Compound	Symmetry	System	Functional	Remark	Result
amorphous Ta50N32O18 with one added Zr atom	-	atom relaxed after insertion at the largest voids, unweighted mean over sites	r²SCAN	a learned potential made the glass	Bader charge of Zr (at the easiest hop's saddle) 2.25 e; Bader volume of Zr (at the easiest hop's saddle) 12.3 Å³; magnetic moment of Zr (at the easiest hop's saddle) 0 μB; distance from Zr to its nearest atom (at the easiest hop's saddle) 2.02 Å
A-type La2O3	-	zirconium–nitrogen defect pair (Zr_La–N_O), charge -2, on the O site with 6 La at 2.73 Å, atom: Zr with 1 N at 2.09 Å and 4 O at 2.09 to 2.41 Å, part of the defect	r²SCAN	-	Bader charge of Zr (ground state) 1.88 e
monoclinic ZrO2	P21/c	Ta on Zr's site next to interstitial O, charge -1	r²SCAN	-	Bader charge of Zr (one atom 2.6 Å from the defect's centre) 2.66 e; Bader charge of Zr (one atom 2.7 Å from the defect's centre) 2.66 e; Bader charge of O (one atom 3.1 Å from the defect's centre) -1.34 e; Bader charge of O (mean over 3 atoms 3.2 Å from the defect's centre) -1.35 e; Bader charge of O (one atom 3.3 Å from the defect's centre) -1.35 e; Bader charge of O (mean over 2 atoms 3.5 Å from the defect's centre) -1.29 e
HfZrO4	Pc	C on O's site next to Ga on Hf's site, polar orthorhombic phase, Hf and Zr in alternate (001) planes, charge +1, on the O site with 2 Hf at 2.12 to 2.24 Å and 2 Zr at 2.15 to 2.26 Å, atom: Zr with 6 O at 2.03 to 2.27 Å and 1 C at 2.36 Å, 2.3 Å from the defect	r²SCAN	-	Bader charge of Zr (ground state) 2.56 e; change in the Bader charge of Zr (from the perfect crystal) -0.12 e